Computed values

Sc2Ag2HfZrS8 [C2/m, No. 12]
functional: HSE06
ScAgZrS4–ScAgHfS4 mixing energy (Imma endmembers as reference): 0.043 meV/atom